First-principles data

Task: estimate the LAK on r²SCAN geometries result for an H on metal at an O vacancy holding one H (charge -1; with two electrons trapped on metals) in melt-quenched amorphous InGaZnO$_4$ (quench rate 270 K/ps) (remark: such values missed their lab check, which had only other elements; a learned potential made the glass; most sites may ionize in a larger cell; some sites aren't minima in HSE06; some sites include a lasting rearrangement of the glass; most sites are probably less stable than at charge +1).
Answer: average absolute value of C_Q(²H) across 26 sites 0.069 MHz, ²H C_Q magnitude (min. of 26 sites) 0.039 MHz, largest absolute ²H quadrupole coupling constant C_Q among 26 sites 0.103 MHz, variability (1 SD) in the magnitude of the ²H QCC (C_Q) across 26 sites 0.019 MHz and mean absolute value of C_Q(H-2) over the 4 sites bonded to 1 Ga plus 1 Zn 0.070 MHz